Simulation summary

PBE+D3(BJ) gives a neutral Ca self-interstitial in monoclinic Mg4Ca2AsN3 (Cm) (relative to the pure elements, supercell of 50 atoms) (remark: doubtful: it includes the strain energy of another functional's geometry) an E_form of 1.60 eV.
LDA predicts that a neutral O monovacancy (site 5 of 5) in orthorhombic magnesium zinc oxide (Mg3Zn5O8) (Amm2) (relative to the pure elements, supercell of 32 atoms) has an E_form of 4.69 eV.
PBEsol gives a neutral Si vacancy in ZrSiC2 (R3m) (28-atom cell, from the pure elements) an E_form of 6.94 eV.
WC gives neutral C in an interstitial position in delta-titanium hydride (Fm-3m) (in the titanium-rich limit, using a cell of 48 atoms) (remark: doubtful: it includes the strain energy of another functional's geometry) an E_form of 1.71 eV.
PBE+D3(BJ) predicts that a neutral S interstitial in NbPtSSe3 (P3m1) (24-atom cell, from the pure elements) has an E_form of 1.01 eV.
r²SCAN predicts that a neutral Sb monovacancy (site 1 of 2) in cubic Mg3Sb2P4 (P-43m) (relative to the pure elements, supercell of 36 atoms) has an E_form of -1.21 eV.
r²SCAN gives a neutral Pt monovacancy in cubic titanium palladium platinum germanide (Ti4PdPt3Ge4) (P-43m) (relative to the pure elements, supercell of 24 atoms) an E_form of 3.41 eV.
LDA predicts that a neutral Sb vacancy (next to 1 Ga and 3 In) in InGaPSb (R3m) (32-atom cell, from the pure elements) (remark: doubtful: it includes the strain energy of another functional's geometry) has an E_form of 1.60 eV.
LDA gives neutral antisite Co on the S sublattice (4-fold site) in tetragonal nonacobalt octasulfide (I4/mmm) (in the sulfur-rich limit, using a cell of 34 atoms) (remark: doubtful: it includes the strain energy of another functional's geometry) an E_form of 6.25 eV.
PBE predicts that a neutral Al monovacancy (site 2 of 3) in triclinic gallium aluminum arsenide (GaAlAs2) (P1) (relative to the pure elements, supercell of 24 atoms) has an E_form of 3.57 eV.
MACE-MPA-0 (machine-learned potential) gives a neutral Ta monovacancy in tetragonal Ti-Ta-Ru compound TiTaRu2 (P4/mmm) (relative to the pure elements, supercell of 32 atoms) an E_form of 1.72 eV.
SevenNet-l3i5 (machine-learned potential) gives neutral C in an interstitial position in hexagonal hafnium molybdenum nitride (HfMoN2) (P-6m2) (relative to the pure elements, supercell of 36 atoms) an E_form of 2.58 eV.
PBE gives neutral Li in an interstitial position in orthorhombic sodium iron trifluoride (Cmcm) (relative to the pure elements, supercell of 30 atoms) an E_form of -0.48 eV.
PBE gives a neutral Cr monovacancy in rhombohedral titanium chromium carbide (TiCrC2) (R-3m) (relative to the pure elements, supercell of 28 atoms) (remark: doubtful: it includes the strain energy of another functional's geometry) an E_form of 4.45 eV.
MACE-MPA-0+D3(BJ) (machine-learned potential) gives a neutral Se self-interstitial in 2H beta-gallium selenide (in the gallium-rich limit, using a cell of 32 atoms) an E_form of 2.47 eV.
PBE predicts that a neutral monovacancy in platinum (relative to the pure elements, supercell of 27 atoms) has an E_form of 0.70 eV. Measurements on Pt (fcc, Fm-3m) find a vacancy formation energy of 1.31 eV (quenching).
SevenNet-l3i5+D3(BJ) (machine-learned potential) predicts that neutral antisite Al on the In sublattice in rhombohedral scandium indium aluminum nitride (Sc2InAl2N5) (R3m) (relative to the pure elements, supercell of 40 atoms) has an E_form of -2.76 eV.
PBE predicts that a neutral C monovacancy (4-fold site) in hexagonal TaSiC2 (P63mc) (relative to the pure elements, supercell of 32 atoms) (remark: doubtful: it includes the strain energy of another functional's geometry) has an E_form of 0.69 eV.
revTPSS gives a neutral N monovacancy (next to 1 Ge and 2 Zr) in rhombohedral Zr3Ge3N8 (R3) (relative to the pure elements, supercell of 28 atoms) (remark: doubtful: it includes the strain energy of another functional's geometry) an E_form of 2.26 eV.
SevenNet-l3i5 (machine-learned potential) predicts that a neutral Se monovacancy (site 4 of 4) in hexagonal tantalum niobium tungsten selenide (TaNbW2Se8) (P-6m2) (relative to the pure elements, supercell of 36 atoms) (remark: doubtful: it includes the strain energy of another functional's geometry) has an E_form of 1.83 eV.
MACE-MPA-0 (machine-learned potential) gives a neutral Pd monovacancy in cubic Pd-Hf compound PdHf2 (Fm-3m) (in the hafnium-rich limit, using a cell of 24 atoms) an E_form of 2.59 eV.
SevenNet-0 (machine-learned potential) predicts that neutral antisite Al on the Ga sublattice in orthorhombic indium gallium aluminum arsenide (InGaAlAs3) (Imm2) (relative to the pure elements, supercell of 30 atoms) has an E_form of -0.32 eV.
PBEsol gives neutral antisite Ge on the Sn sublattice in trigonal GeSiCSn (P3m1) (relative to the pure elements, supercell of 36 atoms) an E_form of 0.27 eV.
LDA predicts that a neutral Te monovacancy in trigonal HgCdSeTe (P3m1) (relative to the pure elements, supercell of 36 atoms) (remark: doubtful: it includes the strain energy of another functional's geometry) has an E_form of 2.93 eV.